* Ge(C2H4NO2)(OH)4⁻ (aq), octahedral, singlet, ligand bound by 1 amine N and 1 carboxyl O; ligand, in any protonation state: glycinate: B3LYP-D4/C-PCM with no outer waters Ge–O(carboxyl) distance 2.033 Å, Ge–N(amine) bond length 2.122 Å, shortest distance from Ge to a coordinated hydroxide oxygen 1.863 Å, max. germanium–hydroxide bond length r(Ge–OH) 1.886 Å